First-principles data

Ge2SbAsTe5 [P3m1] (-1% (0001) biaxial strain) was studied in rev-vdW-DF2, where its energy relative to the unstrained cell equals 1.531 meV/atom and its mean in-plane stress, positive in tension equals -0.844 GPa. Within DFT-PBE, Ta3WC4 [C2/m] (C2/m chemical order, 46% hetero-pairs) is found to have a density of states within about 0.4 eV of the Fermi level of 0.296 states/eV per atom. TaMoSe4 [P-3m1] was studied in vdW-DF, where its density of states within about 0.4 eV of the Fermi level equals 0.351 states/eV per atom. spinel Y2CdS4 [Fd-3m] (+1.5% (001) biaxial strain) was studied in DFT-PBEsol, where its computed band gap equals 0.95 eV. Ta2Ag [P-3m1] was studied in MACE-MPA-0 (machine-learned potential), where its bulk modulus equals 128 GPa. PtNiSi2 [Pmc21] (-2.4% uniaxial strain along [010]) was studied in DFT-PBEsol, where its density of states within about 0.2 eV of the Fermi level equals 0.218 states/eV per atom, its energy relative to the unstrained cell equals 4.523 meV/atom and its uniaxial stress, positive in tension equals -4.628 GPa. Within DFT-PBE, ordered Hf0.5Zr0.5ReSi [P-62m] is found to have a formation energy of -0.77 eV/atom. Within PET-MAD-S 1.6 (machine-learned potential), TaNb6N7 [R-3m] is found to have a bulk modulus of 249 GPa.